Computed values

Q: What does r2SCAN ΔSCF on r2SCAN+rVV10 geometries give for a C atom (in C6H18N3Si; bonded to 3 H and N; one of 6 alike) of reacted SiH(NMe2)3 (split into C6H18N3Si (on Al and Ni) and H (on Ni)) on clean (110)-oriented NiAl surface (coverage 1.08 per nm²) (remark: not checked against measurements; other products may be lower; the hole is probably overscreened in this small cell)?
A: The core-level C 1s binding-energy shift (relative to C bonded to 3 H and N in gaseous SiH(NMe2)3, after adding the adsorbate-free surface's work function) is -0.42 eV and the final-state (screening) part of the C 1s shift (relative to C bonded to 3 H and N in gaseous SiH(NMe2)3, after adding the adsorbate-free surface's work function) is -2.09 eV.

Q: What does r2SCAN ΔSCF on r2SCAN+rVV10 geometries give for a C atom (in C4F3; bonded to 2 C, and to Si and Ti of the surface) of reacted hexafluorobutadiene (split into C4F3 (on Si and Ti) and 3 × F (on Ti)) on bare (001) surface of C54-TiSi₂ (coverage 0.64 per nm²) (remark: not checked against measurements; the thin slab distorts; the surface is metastable, as it has a lower form; other products may be lower)?
A: The core-level C 1s binding-energy shift (relative to C bonded to 2 C and F in gaseous C4F6, after adding the adsorbate-free surface's work function) is -6.82 eV, the initial-state part of the C 1s shift (relative to C bonded to 2 C and F in gaseous C4F6, after adding the adsorbate-free surface's work function) is -3.10 eV and the final-state (screening) part of the C 1s shift (relative to C bonded to 2 C and F in gaseous C4F6, after adding the adsorbate-free surface's work function) is -3.72 eV.